hybrid DFT (HSE06) run on monazite-type YPO4, (011) facet, O termination above O and YP, from the bulk band edges finished: E_vac − E_CBM = 0.94 eV
r²SCAN+rVV10 run on Sn2Se3 (space group Pnma, No. 62), (100) facet, Sn (out of SnSe) termination above Se (out of SnSe), Se, Sn (out of SnSe), Se (out of SnSe) and SnSe, from the bulk band edges finished: E_vac − E_CBM = 4.37 eV
DFT (r2SCAN) run on Gd2SiO5 (space group C2/c, No. 15), (001) facet, Gd termination above O, from the bulk band edges finished: E_vac − E_CBM = 0.72 eV
hybrid DFT (HSE06) run on Ag2InGaSe4 (space group I-4), (110) surface, ending in AgGaSe2 over Se, from the bulk band edges finished: E_vac − E_CBM = 4.85 eV
r²SCAN+rVV10 run on SrBi2O4 (space group C2/m, No. 12), (100) facet, Bi termination above 2 O, from the bulk band edges finished: E_vac − E_CBM = 1.73 eV
hybrid DFT (HSE06) run on KF·2H2O (space group Pmc21), (010) surface, ending in FH2 over H, from the bulk band edges finished: E_vac − E_CBM = -0.15 eV
r²SCAN+rVV10 run on TlDyTe2 (space group R-3m), (01-12) surface, ending in Te over TlDy, from the bulk band edges (remark: 4f levels left out) finished: E_vac − E_CBM = 4.12 eV
DFT (r2SCAN) run on VRhAs (space group Pnma, No. 62), (100) facet, V termination above Rh, from the bulk band edges finished: E_vac − E_CBM = 3.75 eV
hybrid DFT (HSE06) run on Ca2Al2SiO7 (space group P21, No. 4), (001) facet, O termination above CaSiO, from the bulk band edges finished: E_vac − E_CBM = 1.87 eV
hybrid DFT (HSE06) run on NiWO4 (space group P2/c, No. 13), (110) facet, O termination above O, from the bulk band edges finished: E_vac − E_CBM = 5.24 eV
hybrid DFT (HSE06) run on Sr2CaMoO6 (space group Pmmn, No. 59), (100) facet, O termination above O, from the bulk band edges finished: E_vac − E_CBM = 3.43 eV
hybrid DFT (HSE06) run on Sr2Si5N8 (space group Pmn21), (010) surface, ending in Si over 2 N, from the bulk band edges finished: E_vac − E_CBM = 0.36 eV
DFT (r2SCAN) run on HfGe2O6 (space group C2/c), (110) surface, ending in O over O and Hf, from the bulk band edges finished: E_vac − E_CBM = 2.88 eV
hybrid DFT (HSE06) run on BaCa2Sb2 (space group P-3m1, No. 164), (10-11) facet, Ca termination above Sb, from the bulk band edges finished: E_vac − E_CBM = 1.97 eV
DFT (r2SCAN) run on LiHSeO3 (space group P212121, No. 19), (102) facet, LiHO2 termination above O, from the bulk band edges finished: E_vac − E_CBM = 2.21 eV
r²SCAN+rVV10 run on Te3SeO8 (space group P-1, No. 2), (001) facet, O termination above Se, from the bulk band edges finished: E_vac − E_CBM = 3.09 eV
hybrid DFT (HSE06) run on RbHgSbSe3 (space group P21/c, No. 14), (111) facet, RbHgSe termination above Se, from the bulk band edges finished: E_vac − E_CBM = 3.34 eV
hybrid DFT (HSE06) run on C8H4N4O2Pb (space group C2221, No. 20), (001) facet, 2 H termination above O, from the bulk band edges finished: E_vac − E_CBM = 2.44 eV
hybrid DFT (HSE06) run on AgInSeS (space group I212121, No. 24), (101) facet, Ag termination above S, from the bulk band edges finished: E_vac − E_CBM = 4.86 eV
hybrid DFT (HSE06) run on BaPO3F (space group P21/c, No. 14), (110) facet, F termination above O and O, from the bulk band edges finished: E_vac − E_CBM = 0.70 eV
r²SCAN+U run on FePtSbO6 (space group P-31c), (0001) surface, ending in half a plane of Fe over 3 O, from the bulk band edges finished: E_vac − E_CBM = 6.64 eV
DFT (r2SCAN) run on RbOH (space group Cmc21, No. 36), (010) facet, H termination above O, from the bulk band edges finished: E_vac − E_CBM = -0.44 eV
DFT (r2SCAN) run on niocalite Ca7NbSi4O17F, (010) facet, half a layer of O termination above O, 2 O (out of 3 O), half a layer of O and Si, from the bulk band edges finished: E_vac − E_CBM = 3.81 eV
DFT (r2SCAN) run on CaCd2P2 (space group P-3m1), (10-11) surface, ending in Cd over P, from the bulk band edges finished: E_vac − E_CBM = 2.76 eV